{"compound": "Sc2CuSe", "space_group": "Cmcm", "system": "(010) surface, 10.5 Å film", "method": "HSE", "density of states within about 0.2 eV of the Fermi level [states/eV per atom]": 0.425}
{"compound": "CuAu5", "space_group": "#65", "system": "(100)-oriented surface, 9.8 Å thick layer", "method": "HSE", "remark": "doubtful", "density of states within about 0.2 eV of the Fermi level [states/eV per atom]": 0.261}